{"compound": "free-standing (001) slab of monoclinic (P21/c) Hf₀.₅Zr₀.₅O₂ with 6 cation layers", "system": "planes alternating Hf and Zr, 2×1 in-plane supercell, unpassivated, 2 Ga substituting Hf plus 1 O vacancy per 53 Å² surface cell, dopants in the top cation layer at the lower-vacuum-level face of the undoped film", "method": "one-shot HSE06 on r2SCAN+rVV10 orbitals and geometries", "remark": "not checked against measurements", "solution energy (taking up β-Ga2O3 and giving off monoclinic HfO2) [eV per Ga]": -0.169}